## In3BiTe (indium bismuth telluride) (P21/m)
r2SCAN+rVV10 results
total magnetic moment per atom: 0.00 μB/atom

## La3AlC3 (lanthanum aluminum carbide) (P21/c)
r2SCAN results
total magnetic moment per atom: 0.00 μB/atom